Calculated properties

We ran GGA-PBEsol on tetragonal Heusler SnRh₂Fe (remark: not the ground state) and found that its formation energy from the elements is -0.24 eV per atom.